Calculated properties

## GaCsP (space group Immm, no. 71)
PBEsol results
elastic Debye temperature: 191.2 K

## Bi4S5Se (space group C2/m, no. 12), (010) surface plane, 4.0 Å thick
PBEsol+D3 results
ionization potential: 5.31 eV

## NiAl3 (space group Pnma)
PBEsol results
density of states within about 0.4 eV of the Fermi level: 0.291 states/eV per atom

## Cs4Cu3AgO4 (space group Fmm2)
r2SCAN results
remark: doubtful
hole mass (harmonic mean over directions): 3.754 m_e

## AlAu2Hf3 (space group Fd-3m, no. 227)
r2SCAN results
lattice constant a: 12.24 Å
observed: a = 12.09 Å (Ti2Ni type, alloy almost single phase, X-ray powder diffraction)

## MgLaIrGe2 (space group I-4m2), (100) surface, 6.2 Å film
r2SCAN+SOC results
work function: 3.61 eV

## Na3ScF6 (space group P21/c), Se substituting for F (site 1 of 3), 1 in 24
r2SCAN+rVV10 results
calculated widest gap near the Fermi level: 3.665 eV
calculated gap between filled and empty levels: 1.128 eV

## CsRbH2Br2Cl2 (space group C2)
r2SCAN50 results
calculated band gap: 8.08 eV

## Rb2LiAlF6 (space group P-3m1), (11-20) surface, 11.7 Å film
sX-LDA results
calculated band gap: 7.99 eV

## Al3NiY3 (space group P-1, no. 2), gold substitutional on nickel, sublattice concentration 1/4
PBEsol results
remark: doubtful: the average over energy may be far from the value at the Fermi level itself, and can even change the other way
density of states within about 0.4 eV of the Fermi level: 0.927 states/eV per atom

## Al2GaTe3 (space group C2/m, no. 12), sheet, thickness of 2 layers
HISS results
calculated band gap: 2.47 eV

## MoW5 (space group C2/m, no. 12), (110) surface plane, 9.0 Å thick
HSE06 results
density of states within about 0.2 eV of the Fermi level: 0.471 states/eV per atom

## SnO2 (space group Fd-3m, no. 227), (001) surface plane, 9.0 Å thick
SevenNet-l3i5 (machine-learned potential) results
surface energy: 0.82 J/m²

## Rh3ZrY2 (space group P-3m1, no. 164), (10-10) surface plane, 12.2 Å thick
HSE06 results
work function: 2.85 eV

## wurtzite-stannite CdCu2SiSe4, oxygen substitutional on selenium (site 2 of 3), sublattice concentration 1/16
GAM results
remark: doubtful: it includes the strain energy of another functional's geometry
substitution energy: -1.74 eV

## Rb2Au2SeTe (space group Amm2), (010) surface, 3.5 Å film
SG4 results
remark: doubtful: the cells may differ in a second way, such as a distortion that only some of them made, so their differences needn't come from the stated change
ionization potential: 3.86 eV

## Rh2HfLa (space group P4/mmm, no. 123), neutral rhodium-site vacancy, 32-atom supercell
r2SCAN results
mean outward shift of the defect site's first shell of neighbours: -0.003 Å
largest shift of a host atom: 0.150 Å

## AcOBr (space group P4/nmm), (100) surface, 10.7 Å film
HSE12s results
calculated smallest direct gap: 4.833 eV

## Sn2NbS6 (space group C2/m, no. 12), sheet, thickness of 2 layers
r2SCAN+rVV10 results
work function: 5.80 eV

## NiSe (space group P-3m1), sheet, 1 layer
r2SCAN results
remark: doubtful: it includes the strain energy of another functional's geometry
energy of formation: -0.27 eV per atom

## In6ZnY (space group P4/mmm, no. 123), aluminum substitutional on indium (site 1 of 2), sublattice concentration 1/24
PBEsol results
substitution energy: 0.26 eV

## SnGe8C (space group Cm, no. 8), neutral germanium-site vacancy (site 5 of 8), relative to the pure elements, supercell of 30 atoms
PBEsol results
remark: doubtful: the reference from which the result counts may be unsound
defect formation energy: 0.13 eV

## Al6Zn2Sr (space group P4/mmm, no. 123), neutral strontium-site vacancy, relative to the pure elements, supercell of 36 atoms
HSE06 results
remark: doubtful: it includes the strain energy of another functional's geometry
defect formation energy: 2.26 eV

## GeSiC (space group Cm, no. 8), (010) surface plane, 9.9 Å thick
optB88-vdW results
calculated band gap: 0.00 eV